First-principles data

Q: What does PBE+D4 give for Cd2SSe (P3m1, #156) (+1% equibiaxial strain in (0001), other strain components zero)?
A: The mean electron mass is 0.08 m_e.

Task: estimate the DFT-PBEsol result for YScN2 (P4/mmm, #123) ([100] axis strained uniaxially by -4.5%).
Answer: volume 12.5 Å³/atom

Task: estimate the PBE+D3(BJ) result for MoReS2Te2 (P3m1, #156) ([0001] axis strained uniaxially by +1.6%).
Answer: volume 20.3 Å³/atom

Q: What does PBE+D3(BJ) give for PbGeCS (P3m1, #156)?
A: The volume is 20.0 Å³/atom.

Q: What does DFT-r2SCAN give for MgCdZnO3 (P3m1, #156) (+1% equibiaxial strain in (0001), other strain components zero)?
A: The lowest optical phonon at the zone centre (negative if imaginary) is 34.12 cm⁻¹.

Q: What does DFT-PBEsol give for Sc3Al2InN6 (C2/m, #12) (+3% isotropic strain within the (001) plane)?
A: The energy relative to the unstrained cell is 24.19 meV/atom and the mean in-plane stress, positive in tension is 11.45 GPa.

Q: What does DFT-PBE give for Pb2Bi (P6/mmm, #191) (remark: doubtful)?
A: The density of states within about 0.2 eV of the Fermi level is 0.713 states/eV per atom and the mean Fermi velocity is 9.002 10⁵ m/s.

Q: What does PET-OMAD-S+D3(BJ) (machine-learned potential) give for Zn3CdSn2O8 (Pm) (-3.6% uniaxial strain along [001])?
A: The volume is 11.5 Å³/atom.

Task: estimate the DFT-PBEsol result for ZnAl7 (P4/mmm).
Answer: density of states within about 0.2 eV of the Fermi level 0.380 states/eV per atom

Q: What does vdW-DF-C09 give for AuBiS2 (Amm2, #38)?
A: The energy of formation is -0.18 eV/atom.

Task: estimate the DFT-PBEsol result for NbN (I41md, #109) (remark: without LO-TO splitting).
Answer: top optical phonon 587 cm-1

Q: What does DFT-PBEsol give for Nb3VO8 (Cmmm, #65)?
A: The volume is 11.3 Å³/atom.